Computed values

GGA-PBEsol gives SnGe$_2$O$_6$ (C2, monoclinic) (C2 order with 33% unlike pairs) (remark: doubtful: it includes the strain energy of another functional's geometry) an energy difference ΔE with respect to the C2 arrangement having 67% dissimilar-atom pairs of 7.613 meV/atom.
GW (G0W0 from PBE) gives Pb$_2$ZrTiO$_6$ (Amm2, orthorhombic) a computed smallest valence-to-conduction band gap at the same k-point of 2.840 eV.